DFT results

r2SCAN+rVV10 run on a shorted capacitor of polar (Pca21) Hf0.5Zr0.5O2 (111) between Pt(111) electrodes, 6 cation planes thick, ordered alloy, fcc Pt strained to fit the film, abrupt single-domain model, polarization counted from cubic fluorite, with 1/2 H added for each outermost cation at its top interface, polarized away from the top interface (remark: not checked against measurements; an electrode reconstructed in the reference capacitor; includes any change in the interface's reconstruction) finished: ΔE relative to the stoichiometric interface, H2 reference at 0 K, uncorrected = -0.15 eV per H added